First-principles data

DFT-r2SCAN run on (1 1 0) Al4GaY5 surface (P4/mmm), film thickness 5.0 Å finished: electron work function = 3.09 eV
DFT-r2SCAN run on ZrTiAg, (100) film, about 9 Å thick, with Hg for the outermost Ag finished: magnetization M = 0.22 μB per atom
DFT-r2SCAN run on Ag6SbAsO8 (P23) finished: average volume per atom = 15.0 Å3/atom
DFT-HSE06 run on (11-20) SnMgF6 surface (R-3), film thickness 8.0 Å finished: theoretical band-gap energy = 7.15 eV